Computed values

Formula & System & Method & Remark & Binding energy (positive if bound) relative to interstitial H 5.4 Å into the amorphous HfO2 (Fermi level at the VBM of amorphous In2O3) [eV] & Binding energy (positive if bound) relative to interstitial H 5.4 Å into the amorphous HfO2 (Fermi level at the CBM of amorphous In2O3) [eV] \\
\hline
V_O with added H near the a-HfO2/a-In2O3 interface & distance from interface 1 into the amorphous HfO2: 2.0 Å & DFT-HSE06 & one site in one model; includes a wider rearrangement of the stack; a lower structure may be missing; the passivant doesn't stay bonded at the defect; not checked against measurements & 0.32 & 0.32 \\